First-principles data

At the r2SCAN ΔSCF on r2SCAN+rVV10 geometries level, a surface Ru atom (bonded to O and 9 Ru, and to 2 C of the adsorbate; 0.9 Å below the adsorbate-free surface's top heavy atom) beside intact adsorbed RuCpEt(CO)2 on (2×2)-O_hcp/Ru(0001) at θ_O = 0.25 (coverage 0.99 per nm²) (remark: its lab check passed, but had no case like this; at best metastable, as a reacted form is lower) shows a Ru 3d5/2 binding energy (referenced to the Fermi level, calibrated to one measured line) of 280.12 eV, a Ru 3d5/2 relative binding energy (substrate line set to zero) of 0.12 eV, a ΔBE_initial(Ru 3d5/2) vs. substrate peak of 0.19 eV and a final-state contribution to the Ru 3d5/2 core-level shift relative to the substrate peak of -0.07 eV.
At the RPBE ΔSCF on r2SCAN+rVV10 geometries level, a Ru atom (bonded to 7 C, and to 2 Al of the surface) of intact adsorbed tricarbonyl(1,3-cyclohexadiene)ruthenium on bare RuAl(110) (coverage 1.00 per nm²) (remark: its lab check passed, but had no case like this; its calibration, in a metal, may not carry over; less sure for a transition metal in a compound) shows a Ru 3d5/2 binding energy (referenced to the Fermi level, calibrated to one measured line) of 280.28 eV.